Within PW6B95-D3(BJ)//ωB97X-D3(BJ), an intermediate of the gas-phase ligand exchange TiF4 + Ga(CH3)3 → Ti(CH3)F3 + Ga(CH3)2F (singlet, with both the old and the new bonds) (remark: not checked against measurements) is found to have an enthalpy change from the free reactants at 298 K of -1.5 kJ/mol. Within r2SCAN, an O atom (bonded to 1 In and 2 Ga; 3.59 Å from the defect) at interstitial H (charge -1; as a hydroxyl; nearest metals Zn at 2.4 Å, Ga at 2.4 Å, Ga at 2.5 Å, Ga at 2.7 Å and In at 2.9 Å) in amorphous In-Ga-Zn oxide (In:Ga:Zn = 3:2:1) (remark: such values missed their lab check; a learned potential made the glass; metals trap two of the electrons, and in HSE06 such forms are almost never as stable as charge +1; includes a lasting rearrangement of the glass) is found to have a NQCC C_Q for ¹⁷O of 5.59 MHz and an electric field gradient asymmetry parameter of 0.19. A surface O atom (bonded to H and 2 Ti; 0.8 Å below the adsorbate-free surface's top heavy atom) beside intact adsorbed EtCOOH on hydroxylated anatase TiO2(001), with 4.7 terminal OH per nm² (coverage 0.78 per nm²) was studied in HSE06 ΔSCF on r2SCAN+rVV10 geometries (remark: the real surface's full reconstruction is left out), where its O 1s core ionization energy (relative to the vacuum level of the surface with no adsorbate, calibrated using one experimental peak) equals 536.95 eV and its O 1s CLS relative to the substrate component equals 1.19 eV. P42/nmc-phase Hf₀.₅Zr₀.₅O₂ (tetragonal) (Hf₁₆Zr₁₆O₆₄ SQS supercell, one configuration, matched to the polar phase's (101) plane at +3% biaxial strain, own lowest-energy orientation) was studied in r2SCAN+rVV10 (remark: the tetragonal cell is distorted, and is tetragonal only on average), where its in-plane film stress, averaged over the two in-plane directions (tensile > 0) equals 2.6 GPa. Within r2SCAN, Ag diffusing by the vacancy mechanism in vanadium nitride (VN) in P6̄m2 (replacing nitrogen, with a nitrogen-site vacancy as its partner) is found to have a silver Bader net charge in the minimum-energy state of -0.35 e, a m_Ag, lowest-energy state of 0.02 Bohr magnetons, a relaxation volume in the lowest-energy state of 13.8 Å³, a shortest Ag–V interatomic distance in the most stable configuration of 2.27 angstrom and a shortest Ag–N interatomic distance in the most stable configuration of 2.31 angstrom. Within HSE06, C substituting for Ga (C_Ga) in ordered Ga₀.₈₇₅Al₀.₁₂₅As in F4̄3m (ordered compound, not a random alloy, Wyckoff site 4a, 4 × As at d_avg = 2.46 Å) is found to have a nearest-neighbour C–As distance, charge state +1 of 2.10 angstrom, a Δr(C) from the lattice site, q = +1 of 0.02 angstrom, a nearest-neighbour C–As distance, charge state 0 of 2.12 angstrom, a Δr(C) from the lattice site, q = 0 of 0.01 angstrom, a nearest-neighbour C–As distance, charge state -1 of 1.98 angstrom and a Δr(C) from the lattice site, q = -1 of 1.09 angstrom. Within HSE06 on r2SCAN geometries, an In atom (bonded to 5 O; to 6 O without the defect; 2.72 Å from the defect) at interstitial H (charge -1; as H on metal; nearest metals In at 1.8 Å, Ga at 1.9 Å, Ga at 2.6 Å, In at 2.7 Å and Ga at 3.2 Å) in amorphous In-Ga oxide (In:Ga = 1:2) (remark: such values missed their lab check, which had only other elements; a learned potential made the glass; usually not the lowest form at this charge) is found to have a ¹¹⁵In NQCC (C_Q) of 272 MHz. Within PBE0-D3(BJ) on r2SCAN+rVV10 geometries, the reaction Y-O + NH3 → Y-NH2 + H-O of one molecule with one Y-O bond in amorphous Y2O3 (lowest found in a search over such bonds) (remark: the same calculation in r2SCAN+rVV10 missed its lab check on reaction energies; a learned potential made the glass; the search is unsure in glasses with a metal; includes a lasting rearrangement of the glass) is found to have a ΔE_rxn (vs. free molecule + empty glass, negative = favourable) of -0.91 eV. Within HISS, Si-site P complexed with H in the vicinity of the Si(001)–Si₂N₂O interface (3.5 Å on the silicon side of interface no. 1) (remark: one site in one model; includes a wider rearrangement of the stack; an unsure charge correction; not checked against measurements) is found to have a binding energy of H relative to a free H atom (positive if bound), charge state +1 before and after binding of 3.13 eV, a binding energy referenced to a single H atom in vacuum (p-type limit with E_F at the Si VBM, positive for exothermic binding) of 4.00 eV, a binding energy referenced to a single H atom in vacuum (Fermi level midway between the Si VBM and CBM, positive for exothermic binding) of 3.30 eV and a H detachment energy to a free atom (electron chemical potential at the Si conduction band bottom, positive if bound) of 3.13 eV. Within r2SCAN, a free-standing 1.05 nm thick (0001) film of VSi2 in P6222 (5 atomic layers, 300 K, current along [11-20]) (remark: not checked against measurements; magnetic here, unlike the bulk, perhaps spuriously) is found to have a width-normalized ballistic conductance of 3.44 G₀/nm, a specific ballistic conductance G_b/A of 0.253 ×10¹⁵ S/m², a ballistic conductance per area normalized to the bulk value of 0.621, a ratio of electrical conductivity to that of the bulk for a common constant relaxation time of 0.729 and a majority-spin fraction of the ballistic conductance of 41 %. individual Re atom on a free-standing 1H-MoSe₂ monolayer in which O occupies one Se site of the upper Se plane was studied in rev-vdW-DF2 on r2SCAN+rVV10 geometries (remark: the same calculation in r2SCAN+rVV10 missed its lab check), where its binding energy at the most stable site, relative to the free atom (positive = bound) equals 3.54 eV, its E_TS − E_free atom for penetration through the sheet equals -1.90 eV, its energy relative to an adatom on the pristine sheet at its deepest site equals -2.14 eV and its transition-state energy for passing through the sheet, relative to an adatom on the pristine sheet equals -0.50 eV. Cd on In's site in bixbyite In2O3 in Ia-3 (charge 0, spin 1/2, on the In site with 6 O at a mean 2.19 Å, about C2 symmetry, nucleus: In with 6 O at 2.17 to 2.19 Å, 2.19 Å from the atom with the most spin, mean of 2 alike) was studied in HSE06 (remark: the isotropic part lacks core polarization), where its smallest-magnitude principal component of the indium-115 hyperfine interaction equals -75.8 MHz, its principal ¹¹⁵In hyperfine coupling constant of intermediate magnitude equals -78.8 MHz and its principal ¹¹⁵In hyperfine coupling constant of largest magnitude equals -79.8 MHz. F substituting for O neighboring Li substituting for Zn (F_O–Li_Zn) in indium gallium zinc oxide (InGaZnO₄) in P2/m (cations ordered, O site, first shell of 3 In + 1 Zn with mean distance 2.12 Å, m_tot = 1 μB at q = +1 and 0 μB at q = 0, metastable (not lowest-energy) state at q = +1) was studied in DD-r2SCAN (remark: such barriers missed their lab check, and real ones can be far lower), where its classical electron capture barrier at charge +1 from the configuration coordinate diagram equals 0.65 eV. Within PBEsol, perovskite SrZrO₃ with 1 Mg and 2 Nb both substituting for Zr per 8 formula units (zero-stress geometry in P1̄, lowest-energy atomic arrangement found, axes chosen so that a_pc ≤ b_pc ≤ c_pc) (remark: the same calculation in PBEsol on the r2SCAN+rVV10 structure missed its lab check) is found to have an a-axis high-frequency permittivity ε_∞ of 4.75, an ε_∞ along b of 4.72 and an ε^∞_cc of 4.74. Within r2SCAN ΔSCF on HSE06 geometries, an O atom (bonded to 2 Si at 1.61 to 1.62 Å with an angle of 157°; 3.3 Å from the defect's centre; 2.2 Å into the amorphous SiO2 from the interface at the C face (000-1) of 4H-SiC) at a C dangling bond (backed by three Si) with added Cl (charge 0; 0.1 Å into the 4H-SiC from the interface at the C face (000-1) of 4H-SiC) in a stack of SiO₂/4H-SiC (polar faces) (remark: atoms' shifts narrowly missed their lab check; one small model of the interface) is found to have an E_B − ⟨E_B⟩ for O 1s (average taken inside the amorphous SiO₂ without the defect) of -0.48 eV. Within RPBE//rev-vdW-DF2, the decomposition of surface-bound CH₃CH(CH₃)OH to surface-bound CH₃CH(CH₂)OH and H on Mo(110) with 1.8 coadsorbed CH₂CHCHCH₂ per nm² (surface cell area 1.12 nm²) (remark: the layer has a lower arrangement that the search missed) is found to have a change in transition-state energy from the clean surface, with both energies relative to the gas of 0.18 eV.